Simulation summary

transition-state theory on rev-vdW-DF2//r²SCAN+rVV10 gives the reaction HfCl4 → HfCl3* + Cl* at a full inhibitor layer of 3-hexyne (bound by hexyne + H* → C6H11*; 2.8 per nm²), less one molecule per cell, on Cu2O(100) with a bridging OH density of 5.6 nm⁻², as a model of the native oxide on Cu (10 Pa gas pressure, 1.43 nm² cell) (remark: not checked against measurements; from a constrained structure, not a true saddle; the product can fall back, so it assumes a further step that takes 1 s; with estimated vibrations) a log10 of the net rate per site in s⁻¹, ignoring competing reactions (150 °C) of 2.9, a log10 of the net rate per site in s⁻¹, ignoring competing reactions (250 °C) of 0.0 and a log10 of the net rate per site in s⁻¹, ignoring competing reactions (350 °C) of -2.0.

r²SCAN + transition-state theory with r²SCAN vibrations gives Ni2Al3 in P-3m1 (stoichiometric crystal) (remark: this method missed its lab check on diffusion in compounds; leaves out a mechanism that could be faster; a lower path may exist) a Arrhenius activation energy at 300 °C of the net-transport (not tracer) diffusivity of Ni (in the basal plane) of 3.24 eV, a log10 of the net-transport (not tracer) diffusivity of Ni in cm²/s at 100 °C (in the basal plane) of -44.2, a log10 of the net-transport (not tracer) diffusivity of Ni in cm²/s at 300 °C (in the basal plane) of -28.9, a log10 of the net-transport (not tracer) diffusivity of Ni in cm²/s at 400 °C (in the basal plane) of -24.6, a prefactor of the net-transport (not tracer) diffusivity of Ni (in the basal plane) of 0.4 cm²/s and an activation volume of the net-transport (not tracer) diffusivity of Ni (in the basal plane) of -0.01 atomic volumes.

a collision-limit estimate on r²SCAN-D4//PBE0-D3(BJ) gives the gas-phase reaction MgCl → Mg + Cl (remark: not checked against measurements) a log10 of an upper bound on the high-pressure rate constant in s⁻¹ (200 °C) of -23.9, a log10 of an upper bound on the high-pressure rate constant in s⁻¹ (300 °C) of -17.2 and a log10 of an upper bound on the high-pressure rate constant in s⁻¹ (400 °C) of -12.6.

rev-vdW-DF2 on r²SCAN+rVV10 geometries predicts that single Cu atom on S-deficient freestanding monolayer 1T-SnS2, with a closest pair of S atoms removed from the top and bottom surfaces (remark: not checked against measurements) has a barrier to pass through the sheet from where it lands of 0.91 eV.

LC-ωPBE-D3(BJ)/SMD//B3LYP-D4 predicts that HF-mediated Si–N bond scission in the SiCN model cluster Si(CH2SiH3)(OH)2-NHSiH3 in water (associative attack at 1 molar etchant, with 3 more water molecules included explicitly) (remark: this method missed its lab check; the change with temperature is unreliable; ωB97M-V's Si-N barriers are far below those from measured etch rates) has a log10 of the Eyring rate per bond in s⁻¹ (80 °C, 1 mol/L of etchant) of 3.4.

HSE06-D3(BJ)//r²SCAN+rVV10 gives a full inhibitor layer of acetic acid (bound by AcOH + OH* → C2H3O2* + H2O) on amorphous HfO2 with 6.7 OH per nm² (1.19 nm² cell, 6.7 molecules per nm²) (remark: r2SCAN+rVV10 missed its lab check on layers' densities and losses; one patch of a glass that a learned potential made) a mean reaction energy per molecule of -0.32 eV and a reaction energy of putting back the most weakly held molecule of 0.10 eV.

ωB97M-V//ωB97X-D3(BJ) gives the process e⁻ + C2F5CH=CH2 → CF3CF2CHCH⁻ + H (DEA, gas phase) (parent molecule: 3,3,4,4,4-pentafluoro-1-butene) (remark: not checked against measurements) a thermochemical threshold energy at 0 K of 2.97 eV.

binary-encounter-Bethe (BEB) theory on Hartree-Fock orbitals with an ωB97M-V threshold predicts that gaseous AlH(OtBu) (name: (tert-butoxo)hydridoaluminium) (remark: not checked against measurements) has a peak total electron-impact ionization cross section of 15.3 Å² and an electron energy at the peak of the ionization cross section of 73 eV.

GGA-PBEsol gives interstitial H at the coincidence interface of B20 CoSi(001) with Ru(0001) (one solute atom per 0.96 nm², matched at 5:15 surface cells, rotated by 11.6°, Ru strained by 2.5% and -1.4%) (remark: the same calculation in r2SCAN missed its lab check; an idealized interface, with no sites tried inside the Ru; the interface was relaxed in a higher electronic state; the conductor would break within itself first) a Rice-Wang change in the work of separation per solute atom (negative if embrittling) (solute on the Ru fracture surface) of -0.71 eV.

PBE0-D3(BJ)//ωB97X-D3(BJ) predicts that the gas-phase dissociation RhCp(C4H6) → Rh(C4H6) + Cp (ligand: butadiene) (remark: not checked against measurements) has a bond dissociation energy at 0 K of 4.32 eV.

rev-vdW-DF2//r²SCAN+rVV10 predicts that the etch reaction Co(s) + CH3COOH(g) → Co(CH3COO)(g) + 0.5 H2(g) of bulk Co crystal in P63/mmc (remark: only r2SCAN+rVV10 has a lab check's verdict; its electronic state is in doubt) has an overall reaction energy per atom removed of 3.90 eV.

r²SCAN gives BaAu2 in P6/mmm (r2SCAN structure) a mean Fermi velocity of 8.66 ×10⁵ m/s.

r²SCAN gives an O atom (bonded to 1 Ga and 3 Zn; 3.77 Å from the defect) at interstitial H (charge -1; as a hydroxyl; nearest metals In at 2.6 Å, Zn at 2.6 Å, Ga at 2.7 Å, Ga at 2.8 Å and In at 3.0 Å) in InGaZnO4 in the amorphous state (remark: not checked against measurements; a learned potential made the glass; metals trap two of the electrons, and in HSE06 such forms are almost never as stable as charge +1; includes a lasting rearrangement of the glass; without the cell's charged background, about 0.2 eV higher per unit of positive charge; with the core hole its sign may differ) an initial-state O 1s binding-energy shift (relative to its element's mean in the defect-free film) of 0.53 eV and an initial-state O 1s binding-energy shift (relative to the same atom without the defect) of 0.19 eV.

r²SCAN predicts that aluminum interstitial in hydrogenated SiCN glass, 21 at.% hydrogen (charge state q = 0, lowest-energy site per supercell, averaged over supercells) (remark: not checked against measurements; the glass is a bond-switching model; the guest binds to a flaw of the glass in some cells; an electronic state is unsure) has a solution energy (against bulk Al) of -2.21 eV and a solution energy (against a free Al atom) of -5.80 eV.

ωB97X-D3(BJ) predicts that gaseous ZrEtCl (name: chloro(ethyl)zirconium) (remark: a ground state's spin is unsure) has a zero-point energy of 1.734 eV.

HSE predicts that sulfur at the oxygen position in α-aluminium oxide (N↑ − N↓ equivalent to 0 μB at q = +4 and 1 μB at q = +3) (remark: it has rearranged away from the named sites; one charge is never the lowest (negative U); an unsure charge correction) has a transition level above valence band (+4/+3) of 3.64 eV and a transition level below conduction band (+4/+3) of 4.48 eV.

r²SCAN+rVV10 gives the etch step (*O)3Si(CH3) + HCl(g) → (*O)3SiCl + CH4(g) (HCl replacing CH3) on amorphous SiO2 with 4.1 Si-CH3 per nm² (at the Si that starts bonded to O at 1.62, O at 1.64, O at 1.67 and C at 1.85 Å, whose 1.85 Å bond breaks, 1.45 nm² cell) (remark: may include the release of crowding strain; one patch of a glass that a learned potential made; one site of one small amorphous model) a length of the new Si-Cl bond in the product of 2.05 Å.

rev-vdW-DF2 gives the reaction Ru(PF3)5(g) + 5/2 O2(g) → Ru(s) + 5 POF3(g) (remark: this method missed its lab check, putting depositions too far uphill) an electronic reaction energy of -11.55 eV, a reaction free energy with each gas at 1 bar (200 °C) of -12.44 eV, a reaction free energy with each gas at 1 bar (300 °C) of -12.61 eV and a reaction free energy with each gas at 1 bar (400 °C) of -12.78 eV.

r²SCAN+rVV10 predicts that an adatom of H on free-standing monolayer h-BN (remark: not checked against measurements) has a formation energy when neutral (from H2 gas) of 2.26 eV.

RPBE//rev-vdW-DF2 gives the reaction CO* → C* + O* on Ni/Si-terminated NiSi(111) precovered with 13.0 Si per nm² (1.16 nm² cell) (remark: not checked against measurements; the surface itself rearranges) a reaction energy (each species adsorbed separately) of -1.01 eV.

harmonic transition-state theory on r²SCAN+rVV10//rev-vdW-DF2 predicts that cyclo[CCHCHCHCH]* -> cyclo[CCCHCHCH]* + H* on Al-terminated Al3Ta(110) (remark: the same calculation in rev-vdW-DF2 missed its lab check on barriers) has a log10 of the forward rate constant in s⁻¹ (200 °C) of 1.6, a log10 of the forward rate constant in s⁻¹ (300 °C) of 3.6, a log10 of the forward rate constant in s⁻¹ (400 °C) of 5.0 and a log10 of the backward rate constant in s⁻¹ (300 °C, per site at unit coverages) of 7.2.

r²SCAN-D4//ωB97X-D3(BJ) gives H⁺ fragment ion production via e⁻ + C2F5CH2OH → CF3CF2CHOH + H⁺ + 2e⁻ in the gas phase (parent molecule: 2,2,3,3,3-pentafluoro-1-propanol) a thermochemical threshold energy at 0 K of 17.37 eV.

PBE0-D3(BJ) predicts that gaseous Ga(nacnac) (nacnac: N,N'-dimethyl-2,4-pentanediiminato) has a dipole moment of 2.97 D, a HOMO energy of -5.42 eV, a computed HOMO-LUMO gap of 4.66 eV, a zero-point energy of 508.8 kJ/mol, a standard entropy at 298 K of 439 J/(mol K) and a harmonic wavenumber of the strongest infrared band of 1622 cm-1.

optB88-vdW//rev-vdW-DF2 gives H adatom on Mo(110) precovered with 11.4 H atoms per nm² (1.75 nm² surface supercell) (remark: the same calculation in rev-vdW-DF2 missed its lab check on clean surfaces) a formation energy (against H2(g)) of -0.68 eV.